DFT results

Q: What does MS1 give for Cs2BaCdAs2 in Pccm (remark: doubtful: it includes the strain energy of another functional's geometry)?
A: The energy relative to the P-4m2 order is 3.578 meV/atom.

Task: estimate the rev-vdW-DF2 result for Ti2RhNiAg2Al2 in P4mm, #99 (remark: doubtful: it includes the strain energy of another functional's geometry).
Answer: energy relative to the P-4m2 order 60.63 meV/atom

Task: estimate the r2SCAN result for copper indium diselenide in Ima2, #46 (C2 configuration).
Answer: energy relative to the P-4m2 order 29.14 meV/atom

Q: What does HSE06 give for BAlPSb in Fmm2 (remark: doubtful: it includes the strain energy of another functional's geometry)?
A: The energy relative to the P-4m2 order is -18.92 meV/atom.

Q: What does r2SCAN give for Ga3BP4 in P-4m2, #115 (Pmm2 configuration)?
A: The energy relative to the P-4m2 order is -0.003 meV/atom.

Q: What does PET-OMat-S (machine-learned potential) give for ordered NiS0.5Se0.5 in Cmmm, #65?
A: The energy relative to the P-4m2 order is 29.80 meV/atom.

Task: estimate the LDA result for VNi2Si3 in Fmmm, #69 (remark: doubtful: it includes the strain energy of another functional's geometry).
Answer: energy relative to the P-4m2 order 54.63 meV/atom

Task: estimate the r2SCAN result for silver gallium telluride in F-43m, #216.
Answer: energy relative to the P-4m2 order 79.51 meV/atom